* (110) β1-NiZn surface, t_film = 5.8 Å: WC calculated band-gap energy 0.00 eV
* Fe2Co3Ni3 (P-4m2, no. 115): revPBE (remark: doubtful: it includes the strain energy of another functional's geometry) E_f -0.05 eV/atom
* Si5C (P-6m2, no. 187): GFN1-xTB (tight binding) near-Fermi-level density of states (DOS, window half-width ≈ 0.4 eV) 0.136 states/eV per atom
* TiZrN2 (P4/mmm), (110) surface, 6.6 Å film: PBEsol (remark: doubtful) near-Fermi-level density of states (DOS, window half-width ≈ 0.2 eV) 0.429 states/eV per atom
* rock-salt ScN (Fm-3m), (110) surface, 12.7 Å film: PBEsol electron affinity (EA) 3.24 eV
* In2CTe (R3m): PET-MAD-S 1.6 (machine-learned potential) (remark: without LO-TO splitting) ω_max(Γ) 531 1/cm
* Mg2CdAs2 (P-4m2, no. 115): PBE bulk modulus 56 GPa
* FeB (Cmcm, no. 63): PBE total magnetic moment per atom 0.59 μ_B/atom; vs measured: FeB (FeB type, Pnma): saturation moment per atom = 0.56 μB (bulk magnetic measurements)
* LaB6 (Pm-3m): AM05 (remark: doubtful: it includes the strain energy of another functional's geometry) E_f -0.53 eV/atom; vs measured: formation enthalpy = -400 kJ/mol (cubic hexaboride)
* (11-20) MgZn2S2Se surface (P3m1, no. 156), t_film = 7.8 Å: PBE0@PBE calculated direct band gap 4.311 eV
* (10-10) CoNi2Si6 surface (P-3m1, no. 164), t_film = 13.0 Å: MACE-MPA-0 (machine-learned potential) specific surface energy 1.43 J/m²
* CdCl2-type NiCl2, two-dimensional crystal, 2L: LDA energy of cleavage 0.15 J/m²
* (100) Bi2O2Se surface (I4/mmm, no. 139), t_film = 7.7 Å: PBE specific surface energy 0.47 J/m²
* (10-10) Cu2InGaO4 surface (P-3m1, no. 164), t_film = 5.4 Å: PBE calculated band-gap energy 0.52 eV
* (010) B2NAs surface (C2/m, no. 12), t_film = 5.3 Å: PET-OMAD-S (machine-learned potential) specific surface energy 0.84 J/m²
* Sr2AsH (P4/mmm): PBEsol near-Fermi-level density of states (DOS, window half-width ≈ 0.4 eV) 0.068 states/eV per atom
* VPtSi (F-43m, no. 216): PET-OMat-S (machine-learned potential) V/N 16.5 Å^3/atom
* (100) TaWGe2Si2 surface (C2/m, no. 12), t_film = 8.2 Å: PBE near-Fermi-level density of states (DOS, window half-width ≈ 0.2 eV) 0.683 states/eV per atom
* Sn2GeSe6 (C2/m, no. 12), two-dimensional crystal, 2L: PBE+D3(BJ) energy of cleavage 0.37 J/m²
* MoSiAs (P4/nmm, no. 129), germanium incorporated on the silicon sublattice, sublattice concentration 1/8: r2SCAN near-Fermi-level density of states (DOS, window half-width ≈ 0.4 eV) 0.496 states/eV per atom
* (110) MoCoSi surface (F-43m, no. 216), t_film = 7.8 Å: PBE VBM depth below vacuum 4.74 eV
* zinc-blende InP (F-43m), (110) surface, 12.6 Å film: PET-OMat-S (machine-learned potential) specific surface energy 0.58 J/m²; vs measured: surface energy = 0.86 J/m² (single crystal, (110) face, indentation bend fracture)
* ZrTiSi4 (Amm2, no. 38), neutral silicon vacancy (site 3 of 4), 30-atom supercell, referenced to the pure elements: LDA (remark: doubtful: it includes the strain energy of another functional's geometry) formation energy E_f 1.88 eV
* Sc3InGaN5 (Cm, no. 8): PBE (remark: doubtful) electron effective mass m* 0.71 mₑ